Task: estimate the r2SCAN+rVV10 result for a surface Cu atom (bonded to 9 Cu, and to C of the adsorbate; 0.1 Å above the adsorbate-free surface's top heavy atom; one of 2 alike) beside intact adsorbed W(CO)6 on clean Cu(111) (adsorbed at a surface density of 1.14 × 10¹⁴ per cm²) (remark: at best metastable, as a reacted form is lower).
Answer: shortest bond length Cu-Cu 2.53 Å, longest bond length Cu-Cu 2.59 Å and bond length Cu-C (to the adsorbate) 1.97 Å